DFT results

Within PBE, Cd4HgZnS6 [Cm] (at 4 GPa) is found to have a mean atomic volume of 24 Å³ per atom.